According to r²SCAN+U, m = 7 monophosphate tungsten bronze W7O25P2 has a density of states at the Fermi level of 0.061 per eV per atom.

According to r²SCAN, InGa7Sn2 (Cmmm) has a density of states at the Fermi level of 0.35 per eV per atom.

According to r²SCAN, the Rh-Ir-Cu compound Rh3Ir2Cu (P4/mmm) has a density of states at the Fermi level of 1.03 per eV per atom.

According to r²SCAN, Co2NiPtN (P4/mmm) has a density of states at the Fermi level of 0.83 per eV per atom.

At the r²SCAN level, HfGaSn (Cmcm) shows a density of states at the Fermi level of 0.44 per eV per atom.

According to r²SCAN+rVV10, the manganese niobium sulfide MnNbS4 (P2/m) has a density of states at the Fermi level of 0.34 per eV per atom.

According to r²SCAN, Zr4As3 (I-43d) has a density of states at the Fermi level of 0.62 per eV per atom.

At the r²SCAN level, the Sc-Pd-Ag compound Sc2Pd3Ag4 (C2/m) shows a density of states at the Fermi level of 0.49 per eV per atom.

At the r²SCAN level, the barium gallium germanide Ba2Ga7Ge (P-4m2) shows a density of states at the Fermi level of 0.24 per eV per atom.

According to r²SCAN, the Pd-Ag-Ga compound Pd2AgGa8 (C2/m) has a density of states at the Fermi level of 0.25 per eV per atom.

At the r²SCAN level, the Mg-Al compound MgAl (Pmma) shows a density of states at the Fermi level of 0.35 per eV per atom.

According to r²SCAN, Nb2FeSi2 (C2/m) has a density of states at the Fermi level of 0.50 per eV per atom.

According to r²SCAN, the Hf-Zr-Ti compound HfZr14Ti (Amm2) has a density of states at the Fermi level of 1.13 per eV per atom.

According to r²SCAN, the palladium platinum boride PdPt6B3 (P1) has a density of states at the Fermi level of 0.37 per eV per atom.

At the r²SCAN level, the Ti-Au-Ga compound Ti6AuGa (Pm-3) shows a density of states at the Fermi level of 1.00 per eV per atom.

At the r²SCAN level, the La-Mg compound LaMg11 (I41/amd) shows a density of states at the Fermi level of 0.38 per eV per atom.

According to r²SCAN, the silver manganese sulfide Ag2MnS3 (Cc) has a density of states at the Fermi level of 0.39 per eV per atom.

According to r²SCAN, the Fe-Pd-Cu compound Fe2Pd5Cu (I4/mmm) has a density of states at the Fermi level of 0.33 per eV per atom.

According to r²SCAN, SrAu10Ge2 (Fmmm) has a density of states at the Fermi level of 0.32 per eV per atom.

According to r²SCAN, the scandium ruthenium rhodium carbide ScRu2RhC (P4/mmm) has a density of states at the Fermi level of 0.37 per eV per atom.

At the r²SCAN level, the strontium rhodium tin antimonide SrRh6Sn3Sb (P-6m2) shows a density of states at the Fermi level of 0.35 per eV per atom.

At the r²SCAN level, the Y-Co-Zn compound Y3Co3Zn (Cmcm) shows a density of states at the Fermi level of 0.56 per eV per atom.

At the r²SCAN level, YNi4Sn (Cmmm) shows a density of states at the Fermi level of 0.79 per eV per atom.

According to r²SCAN, the yttrium manganese cobalt germanide YMnCoGe2 (I-4m2) has a density of states at the Fermi level of 0.12 per eV per atom.

According to r²SCAN, the strontium nickel scandium selenide SrNiScSe3 (Cmcm) has a density of states at the Fermi level of 0.25 per eV per atom.

According to r²SCAN, the Sr-Pt-Al compound SrPtAl3 (Pnma) has a density of states at the Fermi level of 0.33 per eV per atom.

At the r²SCAN+rVV10 level, Ba4AgAuI2 (P2/m) shows a density of states at the Fermi level of 0.22 per eV per atom.

According to r²SCAN+rVV10, Rh2Y6AsTe3 (C2/m) has a density of states at the Fermi level of 0.56 per eV per atom.

At the r²SCAN level, the Pd-Pt-Al compound Pd5Pt6Al (Immm) shows a density of states at the Fermi level of 1.22 per eV per atom.

At the r²SCAN level, the Lu-Be compound LuBe13 (Fm-3c) shows a density of states at the Fermi level of 0.17 per eV per atom.

According to r²SCAN, the Sr-Au-Bi compound Sr2Au9Bi (R-3m) has a density of states at the Fermi level of 0.22 per eV per atom.

According to r²SCAN, the Ti-Pd-Cu compound TiPd6Cu (P4/mmm) has a density of states at the Fermi level of 0.77 per eV per atom.